Computed values

Y$_2$Se$_5$ [No. 63]
functional: r²SCAN+rVV10
absorption of a small sphere in water (400 to 700 nm): 32 μm²/μm³
absorption of a small sphere in water (700 to 1350 nm): 1.5 μm²/μm³